According to r²SCAN+rVV10, the monoclinic Ca$_{4}$Mg[B$_{4}$O$_{6}$(OH)$_{6}$](CO$_{3}$)$_{2}$(100) surface (space group C2/m, no. 12) (H-terminated, with 2 O beneath, from the bulk band edges) has an electron affinity of 0.69 eV.
At the r²SCAN with HSE06 band edges level, H at an interstitial site (H$_\text{i}$) in tetragonal ordered Cd$_{0.2}$Zn$_{0.8}$Se (space group I-4m2, no. 119) (defect formation energy minimized over growth conditions) shows a formation energy with Fermi level at valence band top (charge +1) of 0.76 eV and a formation energy with Fermi level at valence band top (charge -1) of 4.00 eV.
According to r²SCAN+rVV10, the orthorhombic Bi$_{2}$GeS$_{4}$(011) surface (space group Pnma, no. 62) (S-terminated, with BiS beneath, from the bulk band edges) has an ionization energy of 5.33 eV.
According to r²SCAN+rVV10, the (11-20) surface of CdInAsS (space group R3m) (ending in CdInAsS over CdInAsS) has a surface energy of 0.60 J/m2.